Formula  Space group  Theory  Remark  Result
Cs3As2F9  P-3m1  r2SCAN  -  electron effective mass in the ab plane 1.2 mₑ; electron effective mass along c 1.3 mₑ
orthorhombic Al5AuPtSr  Imm2  r2SCAN  -  interband imaginary permittivity ε″ at 0.5 eV 24; interband imaginary permittivity ε″ at 0.75 eV 26; interband imaginary permittivity ε″ at 1 eV 28; interband imaginary permittivity ε″ at 1.25 eV 27; interband imaginary permittivity ε″ at 1.5 eV 24; interband imaginary permittivity ε″ at 2 eV 21
monoclinic Ca2InLaSe4  P2/m  r2SCAN+rVV10  -  volume per atom 28 Å3/atom
orthorhombic Nb5W  Cmmm  r2SCAN  -  Bader volume averaged over Nb sites 16.9 Å3; Bader volume averaged over W sites 20.7 Å3
Fe6NiPd5  Immm  HSE06  -  calculated band-gap energy 0.0 eV
tetragonal CaGa2Ni2  P4/nmm  r2SCAN  -  C11 145 GPa; C12 51.3 GPa; C13 92.4 GPa; C33 114 GPa; C44 33.8 GPa; C66 15.5 GPa
trigonal CaLaMg2Sn2  P-3m1  r2SCAN  -  shortest Mg–Sn distance 2.87 Å; shortest Ca–Mg distance 3.28 Å; shortest La–Sn distance 3.48 Å
orthorhombic Hf2N2Ti  Pnma  r2SCAN  -  ρ × λ (worst axis) 29.4 ×10⁻¹⁶ Ω m²
orthorhombic lanthanum cuprate  -  r2SCAN  -  electron effective mass m_n* (density of states) 3.9 mₑ; effective conduction band density of states (300 K) 1.9e+20 per cm³; E(next same-spin CB) − E(lowest CB) 0.00 eV; hole eff. mass 1.3 mₑ; density-of-states mass m_d* for holes 4.0 mₑ; effective valence band density of states (300 K) 2e+20 per cm³
Mn2TiGa  P4/mmm  r2SCAN  -  total magnetic moment per atom 0.9 μB/atom
SrLa3Al2  Pmc21  r2SCAN  -  number of electrons in occupied 5d states per La atom 2.3; La 5d-band center vs. E_F (occupied states) -1.36 eV; number of electrons in occupied 4f states per La atom 0.1; La 4f-band center vs. E_F (occupied states) -0.87 eV; number of electrons in occupied 3p states per Al atom 2.4; Al 3p-band center vs. E_F (occupied states) -1.23 eV
NaCl-type terbium arsenide  -  HSE06  4f levels left out  calculated band-gap energy 0.0 eV
monoclinic AsS5Sc6  C2/m  r2SCAN  -  interband imaginary permittivity ε″ at 3 eV 2.7; interband imaginary permittivity ε″ at 5 eV 5.4
monoclinic Na2O3Pu  C2/c  r2SCAN+U  -  shortest Pu–O distance 2.23 Å; shortest Na–O distance 2.38 Å
monoclinic Al2Sr2Zn3  C2/m  r2SCAN  -  L* 83; a* value -1; CIE b* 1; CIELAB chroma C* 1
orthorhombic Br7Np2Rb  Cmmm  r2SCAN+rVV10  -  m_e* along a 4.4 mₑ; electron effective mass along the b axis 20 mₑ